Computed values

At the r²SCAN level, S bound to the Ni vacancy in trinickel silicide (Ni3Si) (Pm-3m, No. 221) (S with 11 Ni and 1 Si neighbors, one Si leaving its site to form the antisite Si_Ni) shows a d_min(S-Ni) of 2.22 Å, a d_min(S-Si) of 2.81 Å and an off-center displacement of S from the vacancy at the nearest ideal Si site of 0.33 Å.